Calculated properties

r2SCAN+rVV10//rev-vdW-DF2 predicts that CH3CH2CH2CH adsorbed on Al/Cu-terminated η2-CuAl(001) (axes b < c < a) (remark: the same calculation in rev-vdW-DF2 missed its lab check) has an E$_{form}$ using CH$_{4}$ gas and H$_{2}$ gas as references of 2.97 eV. optB88-vdW//rev-vdW-DF2 gives adsorbed CH$_{2}$ on Ir(111) with preadsorbed Cl at 7.8 atoms/nm² (lateral cell area: 1.03 nm²) (remark: the same calculation in rev-vdW-DF2 missed its lab check on clean surfaces; the layer rearranges into a higher form than its reference, and a lower one may exist; the search may have missed a lower arrangement of the layer) an E$_{form}$ using CH$_{4}$ gas and H$_{2}$ gas as references of 1.37 eV. HISS predicts that V_C near the interface of SiO$_{2}$ on the polar faces of 4H-SiC, model 3 (1.2 Å into the 4H-SiC from interface 1, the Si face, (0001), of 4H-SiC against SiO2, at a site bonded to 4 Si, Fermi level at the VBM of 4H-SiC, against graphite) (remark: one site in one model; the defect moves or rebonds away from this site; not checked against measurements) has a defect formation energy in charge state +2 of 1.25 eV and a defect formation energy in charge state +1 of 3.10 eV. rev-vdW-DF2 predicts that adsorbed SiH$_{3}$SiH$_{2}$ on Rh(111) with preadsorbed F at 9.9 atoms/nm² (lateral cell area: 1.01 nm²) (remark: this method missed its lab check on clean surfaces) has an E$_{form}$ using SiH$_{4}$ gas and H$_{2}$ gas as references of -2.30 eV. HSE06 predicts that interstitial H near the a-La$_{2}$O$_{3}$/a-SiO$_{2}$ interface (host a-La$_{2}$O$_{3}$, depth from interface 1: 4.0 Å, bonded neighbors: 1 O at q = +2, 2 La at q = -1, Fermi level: VBM of a-La$_{2}$O$_{3}$, reservoir: H$_{2}$ molecules) (remark: one site in one model; the H stays a proton, with its electrons on the stack's own atoms; a charge may be bound only by the small cell; not checked against measurements) has a defect formation energy in charge state 0 of 0.77 eV.